{"compound": "BeMg₃S₃Se", "space_group": "R3m, rhombohedral", "method": "DFT-PBEsol", "elastic-constant Debye temperature TD [K]": 318.6}
{"compound": "V2WGe2Si4", "space_group": "C222", "method": "DFT-PBEsol", "elastic-constant Debye temperature TD [K]": 614.5}